Computed values

Formula  Symmetry  Case  Functional  Remark  Result
reaction Ru(acac)2(CO)₂* → Ru(CH₃C(O)CHC(CH₂)O)(acac)(CO)₂* + H* on Ru(0001) predosed with 5.0 O per nm²  -  1.59 nm² cell, acac: acetylacetonate  harmonic transition-state theory on RPBE//rev-vdW-DF2  any barrier to entering the layer is left out; may be too fast, as any rise to the separated fragments isn't counted  log10 of the reactive sticking probability at 300 °C, assuming no blocking by the layer -18.9
CH₂CHCH₂* → CH₂CHCH* + H* on the Al-terminated Ni₂Al₃(101̄1) surface  -  -  harmonic transition-state theory on RPBE//rev-vdW-DF2  -  log10 kf(200 °C) in s⁻¹ 1.0; log10 kf(300 °C) in s⁻¹ 3.2; log10 kf(400 °C) in s⁻¹ 4.8; log10 of the reverse reaction rate per site in s⁻¹ at unit coverages and 300 °C 3.3
reaction [Co(C₆H₅N₃)(H₂O)₅]³⁺ ⇌ [Co(C₆H₅N₃)(OH)(H₂O)₄]²⁺ + H⁺ in aqueous solution  -  ligand, in any protonation state: benzotriazole  r²SCAN-D4/SMD//B3LYP-D4 with no outer waters and a literature proton hydration energy  the same calculation in ωB97M-V/SMD missed its lab check; the method's mean absolute error on like measurements is 4.0 log units  acid dissociation exponent at 25 °C -4.1
a-InGaZnO (In:Ga:Zn = 10:1:1)  -  Zn atom (bonded to 4 O; 3.78 Å from the defect) at an O vacancy with one H 2.5 Å away (charge -1; as H on metal; the missing O was bonded to 3 In and 1 Ga; the metals nearest to the vacant site are Ga at 1.6 Å, In at 2.1 Å, In at 2.2 Å, In at 2.4 Å and In at 3.6 Å)  r2SCAN  not checked against measurements; a learned potential made the glass; the structure isn't a minimum in HSE06; metals trap two of the electrons, and in HSE06 such forms are almost never as stable as charge +1; without the cell's charged background, about 0.2 eV higher per unit of positive charge; with the core hole its sign may differ  Zn 1s binding energy shift without final-state effects, relative to the Zn average in the defect-free film 0.12 eV; Zn 1s binding energy shift in the initial-state approximation, relative to the same atom without the defect -0.22 eV
w-aluminum nitride  -  Hf_Al defect, charge -1, spin 1, about Cs symmetry, nucleus: Al with 4 N at 1.81 to 1.90 Å, 3.24 Å from the atom with the most spin, mean of 2 alike  r²SCAN on HSE06 geometries  the ground state is unsure  Voronoi spin population of the atom 0.020 electrons
clean (1̄11) surface of monoclinic HfO₂  -  one impact of a neutral 25 eV N atom, normal incidence, impact line 0.80 Å from an O atom 1.2 Å below the top and 1.59 Å from a Hf atom 1.2 Å below the top, slab at 0 K  r²SCAN molecular dynamics  one trajectory, not a mean  max. N depth relative to the highest host atom (positive below, negative above) 3.09 Å; closest-approach distance r_min of the projectile to any hafnium atom 1.56 Å; closest-approach distance r_min of the projectile to any oxygen atom 1.03 Å
N_O substitutional defect near the Al₂O₃/Al₀.₂₅Ga₀.₇₅N(0001) interface  -  a-Al₂O₃/Al₀.₂₅Ga₀.₇₅N(0001) (Ga face) interface 1, site in the a-Al₂O₃ 1.0 Å from the interface, 2 Al + 1 Ga neighbours  HSE06  one site in one model; one charge is only metastable; the glass itself may hold the carrier; the defect moves or rebonds away from this site; includes a wider rearrangement of the stack; not converged with the cell's size; this method missed its lab check; includes rebonding  ε_vert(+5→+4) − E_VBM(Al₀.₂₅Ga₀.₇₅N) 1.95 eV; mass-weighted displacement ΔQ between charge states +5 and +4 8.0 amu^½ Å
CHC(C)NH2 adsorbed on Co/Si-terminated CoSi2(110)  -  -  RPBE//rev-vdW-DF2  the same calculation in rev-vdW-DF2 missed its lab check  formation energy referenced to gas-phase CH₄, NH₃ and H₂ 5.07 eV
thermal ALD of Ni on Ni(111) from Ni(iPr-dad)2, then NH₃  -  doses: 10 Pa for 2 s then 100 Pa for 10 s, with 5 s purges, iPr-dad: 1,4-diisopropyl-1,4-diazabutadiene  a mean-field microkinetic model on rev-vdW-DF2 (worse than guessing on published processes)  this model missed its lab check; the model has no sink for the precursor's carbon, so any that stays limits growth; saturation is unsure, as dense layers rebuild the surface; no growth of Ni, with solid C favoured; that may be false, as this functional puts deposition too far uphill  net growth per cycle (GPC) of Ni at 100 °C 0.00 atoms/nm²; net growth per cycle (GPC) of Ni at 200 °C 0.0071 atoms/nm²
Co substituting for Si at the (114)[1-10] symmetric tilt grain boundary in C11b MoSi2  -  one solute atom per 0.81 nm²  RPBE  not checked against measurements; the fracture surfaces are metastable  Rice-Wang embrittlement energy per solute atom, signed negative for embrittlers and positive for cohesion enhancers, solute at its lowest-energy site on either fracture surface 1.42 eV
aqueous Si(SiH₃)₃-SiH₃ + H2O reaction assisted by NH₃ (Si–Si cleavage in a cluster model of silicon)  -  associative attack at 1 molar etchant, with 3 more water molecules included explicitly  ωB97M-V/SMD//B3LYP-D4  this method missed its lab check; in ωB97M-V/SMD it lies below a neighboring minimum, so is no barrier from that side  Gibbs free energy of TS3 (H transfer) relative to the separated reactants at 25 °C 93.4 kJ/mol
h-boron nitride  P6₃/mmc  Mg_B defect, at the measured lattice, charge 0, spin 1/2, about C1 symmetry, nucleus: B with 3 N at 1.41 to 1.47 Å, 3.97 Å from the atom with the most spin  DD-PBE0 on HSE06 geometries  -  ¹¹B isotropic HFCC 3.32 MHz; ¹¹B anisotropic hyperfine constant b (A∥ = a + 2b) 2.50 MHz; e²qQ/h for ¹¹B 3.66 MHz; Voronoi spin population of the atom 0.006 electrons
aqueous [Fe(NO3)(OH)(H2O)4]  -  octahedral, quintet, ligand bound by 1 O; ligand, in any protonation state: nitrate  B3LYP-D4/C-PCM with no outer waters  -  Fe–O bond distance to the ligand 2.262 Å; Fe–OH bond length 1.938 Å; shortest Fe–Ow bond distance 2.194 Å; largest Fe–Ow bond distance 2.268 Å
ordered Hf₀.₅Zr₀.₅O₂  Pc  C_O-W_Hf pair, polar orthorhombic phase, Hf and Zr in alternate (001) planes, charge +1, spin 1/2, on the O site with 2 Hf and 1 Zr at a mean 2.11 Å, about C1 symmetry, nucleus: O with 2 Hf at 2.03 to 2.17 Å and 1 Zr at 2.15 Å, 2.7 Å from the atom with the most spin  HSE06  this charge is never the stable one  p-orbital spin population in the atom's PAW sphere 0.018 electrons
zinc blende gallium arsenide  F4̄3m  Te_As-V_As pair, μ_tot(q = +2) = 0 μB, μ_tot(q = +1) = 1 μB  HSE06  one charge is never the lowest (negative U); one vibration describes it poorly; such barriers missed their lab check, and real ones can be far lower  height of the crossing point above the initial-state minimum in the configuration coordinate diagram, hole capture at q = +1 0.05 eV; Marcus barrier height for hole trapping at the defect with charge +1 0.02 eV
reaction Ni(dmap)2(g) + 9/2 AlH3(N(CH3)3)(g) → NiAl3(s) + 3/2 AlH2(dmap)(g) + 1/2 Hdmap(g) + 9/2 N(CH3)3(g) + 5 H2(g)  -  Hdmap: 1-dimethylamino-2-propanol, dmap: 1-dimethylamino-2-propoxide  rev-vdW-DF2  this method missed its lab check, putting depositions too far uphill  ΔE_elec of reaction -3.54 eV; reaction free energy ΔG(T = 200 °C, pi = 1 bar for each gas) -7.48 eV; reaction free energy ΔG(T = 300 °C, pi = 1 bar for each gas) -8.24 eV; reaction free energy ΔG(T = 400 °C, pi = 1 bar for each gas) -9.02 eV
free-standing wurtzite (P6_3mc) AlN(0001) slab with 7 cation layers  -  2×2 cell (33 Å²), OH⁻ on the +P face and H⁺ on the −P face, 3 each, 1 In-for-Al substitution(s) in the outermost cation layer at the −P surface  one-shot HSE06 on r²SCAN+rVV10 orbitals and geometries  the same calculation in r2SCAN+rVV10 missed its lab check  In dopant segregation energy referenced to the mid-film position, negative for favorable segregation -0.089 eV per In
gas-phase dissociative electron attachment e⁻ + Sn(OEt)4 → Sn(OEt)3 + OEt⁻  -  -  r²SCAN-D4//ωB97X-D3(BJ)  not checked against measurements  Eth (thermochemical, 0 K) 1.36 eV
reaction Rh(EtCp)(chd)* → Rh(chd)* + (EtCp)* on Rh(100)  -  chd: 1,3-cyclohexadiene  RPBE//rev-vdW-DF2  the path may rise further; only an estimate, as no saddle converged  transition-state energy referenced to the vapor-phase reactant 0.43 eV
uncovered (111) face of platinum  -  surface Pt atom (bonded to H and 9 Pt, and to Si of the adsorbate; 0.2 Å above the adsorbate-free surface's top heavy atom) beside reacted SiH2I2 (split into SiH (on Pt), H (on Pt) and 2 × I (on Pt)), adsorbate coverage of 0.94 per nm²  r²SCAN+rVV10  other products may be lower  Pt–H bond length 1.74 Å; minimum Pt–Pt bond length 2.73 Å; longest Pt–Pt bond length 2.97 Å; bond length between surface Pt and adsorbate Si 2.29 Å
aluminum- and niobium-codoped HfO₂, space group Pbcn (No. 60), cation-site fractions 6.25% Al and 6.25% Nb  -  in-plane cell vectors of the polar phase's (001) plane scaled by 0% biaxial strain, own orientation of lowest energy, one special quasi-random Hf₂₈Al₂Nb₂O₆₄ cell  r²SCAN+rVV10  not checked against measurements  energy difference from the polar Pca2_1 film, E − E_film(Pca2_1) 57.3 meV per formula unit
the aqueous cleavage of the Ge-Ge bond of Ge(GeH3)(OH)F-GeH3 (a cluster model of germanium) by HF2⁻  -  3 further explicit waters, etchant at 1 mol/L, associative path  ωB97M-V/C-PCM//B3LYP-D4  this method missed its lab check; ωB97M-V's barriers for Ge and SiGe are far above those from measured etch rates  free energy of activation ΔG_act (25 °C, max. rise from reactants or any prior minimum) 128.0 kJ/mol; log₁₀(k_TST/s⁻¹) per bond (25 °C, [etchant] = 1 M) -9.6
interstitial C near the interface of SiO2 on the polar faces of 4H-SiC (model 3)  -  1.3 Å into the amorphous SiO2 from interface 1, the Si face, (0001), of 4H-SiC against SiO2, bonded to 1 O + 1 Si at charge +2, bonded to 1 O + 2 Si at charge -2  r2SCAN  one site in one model; includes a wider rearrangement of the stack; the same calculation in HSE06 missed its lab check  effective correlation energy U (negative for negative-U behavior), charge state +1 0.69 eV; effective correlation energy U (negative for negative-U behavior), charge state 0 2.39 eV; effective correlation energy U (negative for negative-U behavior), charge state -1 0.49 eV
the reaction RuCp2* → Ru(cyclo[CCHCHCHCH])(Cp)* + H* on Al-terminated RuAl(100) precovered with 6.2 CH3 per nm²  -  1.61 nm² cell  rev-vdW-DF2  this method missed its lab check on clean surfaces' barriers  Ea from the adsorbed reactant 1.50 eV; transition-state energy referenced to the vapor-phase reactant 0.83 eV; difference in gas-referenced transition-state energy between the covered and clean surfaces (covered − clean) 0.40 eV